bare Al(111), ordered monolayer of the phosphonic acid C12H11O3P (R-PO(OH)2 → RPO3H* + ½ H2, R = biphenyl-4-yl), 4.15 molecules per nm², 2 per cell | BEEF-vdW on rev-vdW-DF2 geometries (remark: not checked against measurements) | bare-surface work function Φ0: 4.28 eV